Simulation summary

Formula	Symmetry	Case	Method	Shear modulus [GPa]	Young's modulus [GPa]
NaMn2AlO6	Cmcm, no. 63	-	r²SCAN+rVV10	48	120
Ba2MgO3	Cmc2_1, no. 36	-	DFT (r2SCAN)	27	71
LiNiSi2	Cmcm, no. 63	-	DFT (r2SCAN)	66	166
SmNi2Zn	Pmma, no. 51	-	DFT (PBE)	40.5	105
CuPdO2	Pmna, no. 53	-	DFT (r2SCAN)	41	115
Rb2PtSe2	Immm, no. 71	-	r²SCAN+rVV10	18	45
VCrBe4	F-43m, no. 216	-	DFT (r2SCAN)	159	339
Cr2AlB2 MAB phase	-	-	DFT (r2SCAN)	182	422
LaGdN2	R-3m	-	DFT (r2SCAN)	88	220
NaCl-type thorium monoselenide	-	non-spin-polarized	DFT (r2SCAN)	29.3	80.4
Cs2ZnFe(CN)6	Fm-3m	-	r²SCAN+rVV10	13	38
PbPtTe	P213	-	DFT (r2SCAN)	43	112
TbZn	Pm-3m	-	DFT (PBE)	26.5	69
Cs2NaEuF6	Fm-3m	-	DFT (r2SCAN)	19.7	50
Sr2Rh3ZnP4	C222	-	DFT (r2SCAN)	30	80
Pt4Sn	Cmmm	-	DFT (PBE)	49.5	138
MoIr3	Pm-3m, no. 221	-	DFT (PBE)	213	526
LaMg2Ni9	R-3m, no. 166	-	DFT (r2SCAN)	65	168
Cd2SeS	Pmc2_1, no. 26	-	DFT (r2SCAN)	16	43
EuSb2TeO8	C2, no. 5	-	DFT (r2SCAN)	70	171
NaBiO2	C2/c, no. 15	-	r²SCAN+rVV10	26	67
cadmium polonide	F-43m, no. 216	-	r²SCAN+rVV10	11	30
Fe3NiSi4	R3, no. 146	-	DFT (r2SCAN)	137	341
marcasite-type osmium diphosphide	-	-	DFT (r2SCAN)	172	410